Calculated properties

## Cd4TeSeS2 (space group I-42m), Se vacancy defect, in the growth limit that most favours this defect
r2SCAN+rVV10 with HSE06 band edges results
remark: further charges may be stable
E_form at the VBM (q = +2): -0.32 eV
E_form at the VBM (q = +1): 0.76 eV
E_form at the VBM (q = 0): 1.34 eV